BaDyCo₄O₇ (Cmc2₁)
functional: r²SCAN+U
electrons per atom (filled shells, Ba 5p): 5.9
band centre from the valence band top (filled shells, Ba 5p): -12.20 eV
electrons per atom (filled shells, Dy 5d): 1.2
band centre from the valence band top (filled shells, Dy 5d): -3.59 eV
electrons per atom (filled shells, Co 3d): 7.1
band centre from the valence band top (filled shells, Co 3d): -3.17 eV

ilmenite-type TiSnO₃ (R-3)
functional: r²SCAN+rVV10
electrons per atom (filled shells, Ti 3d): 1.9
band centre from the valence band top (filled shells, Ti 3d): -5.09 eV
electrons per atom (filled shells, Sn 5s): 1.5
band centre from the valence band top (filled shells, Sn 5s): -4.93 eV
electrons per atom (filled shells, Sn 5p): 1.1
band centre from the valence band top (filled shells, Sn 5p): -3.97 eV